Calculated properties

monoclinic strontium acetylide was studied in RPBE, where its wavenumber of the lowest-lying optical phonon at the Brillouin zone centre (negative if imaginary) equals 64.17 cm^-1.
Al5ScN6 in R32, #155 was studied in MACE-MPA-0+D3(BJ) (machine-learned potential), where its ΔH_f equals -1.49 eV per atom.